Simulation summary

PBEsol gives the band of the Si-H stretch of SiH bonded to three Si (2 modes per cell) at the reacting site before the step O-H* + O-MoO2Cl* → (O)2MoO2* + HCl (earlier: MoO2Cl2 binds at O-H and loses Cl as HCl) on Si(100)-(2×1), with one OH and one H on each dimer, and every OH on the same side of the row (1.2 nm² cell) (remark: another conformer than in r2SCAN+rVV10) a harmonic vibrational frequency (intensity-weighted average) of 2098 1/cm.
r2SCAN+rVV10 gives the band of the N-C stretch of CH3 bonded to N (mixed with the N-C stretch of CH2 bonded to C and N; rock of CH3 bonded to C; the highest in wavenumber of 3 such; one mode per cell) at the reacting site after the step Hf(NEtMe)4 → Hf(NEtMe)3* + NEtMe* on clean Ge(100)-p(2×2) with buckled dimers (computational cell 1.3 nm² in area) (remark: the product may have lower forms) a harmonic frequency ω of 1207 1/cm.
rev-vdW-DF2 predicts that the band of the O-H stretch of OH bonded to Hf and Si (one mode per cell) at the reacting site after the step O-HfCl3* + O → O-HfOCl2* + Cl (earlier: HfCl4 binds at O-H and loses Cl as HCl) on α-cristobalite SiO$_{2}$(101) surface with 4.9 single silanol groups per nm² (computational cell 1.6 nm² in area) (remark: such values missed their lab check in r2SCAN+rVV10; the product may have lower forms) has a harmonic frequency ω of 3570 1/cm.
r2SCAN+rVV10 gives the band of the O-H stretch of hydrogen-bonded OH bonded to Ga and In (one mode per cell) at the reacting site after the step O-H* + HfCl4 → O-HfCl3* + HCl on amorphous InGaZnO$_{4}$ with 6.9 OH/nm² (computational cell 1.2 nm² in area) (remark: such values missed their lab check in r2SCAN+rVV10; one small patch, and a learned potential made the glass; the product may have lower forms) a harmonic frequency ω of 3249 1/cm and a harmonic band position after H → D exchange of 2372 1/cm.
HSE06 at r2SCAN's lattice gives Si replacing Zr adjacent to Nb replacing Zr in monoclinic ZrO$_{2}$ (P2$_{1}$/c) (charge 0, C1 symmetry, local vibrational mode: the highest of 2, mainly a stretch of O-Si) (remark: its lab check passed, but had no case like this) a harmonic frequency ω of 949 1/cm.
PBEsol gives the band of the symmetric C-H stretch of CH3 bonded to three Ru (one mode per cell) at the reacting site after the step OMe* → O* + CH3* (earlier: OMe is adsorbed alone) on clean Ru(0001) surface (computational cell 1.0 nm² in area) (remark: such values missed their lab check in r2SCAN+rVV10; the product may have lower forms) a harmonic frequency ω of 2657 1/cm.
r2SCAN+rVV10 gives a gain peak (mostly the symmetric C-H stretch of CH3 bonded to O) in the infrared difference spectrum (after less before, reacting groups only, field normal to the surface, 20 cm-1 line width) of the step N-H* + SiPh(OMe)3 → N-SiPh(OMe)2* + MeOH on β-Si3N4(0001) with 6.0 NH2 and 6.0 NH per nm² (1.5 nm² cell) (remark: such values missed their lab check in r2SCAN+rVV10; the product may have lower forms) a harmonic frequency ω of 2987 1/cm.
PBEsol gives the band of the symmetric N-C stretch of CH3 bonded to N (one mode per cell) at the reacting site after the step SiMe3* → SiMe2* + Me* (earlier: SiMe3(NMe2) dissociates at its bond to NMe2) on clean Ir(111) surface (computational cell 1.0 nm² in area) (remark: such values missed their lab check in r2SCAN+rVV10; the product may have lower forms) a harmonic frequency ω of 917 1/cm.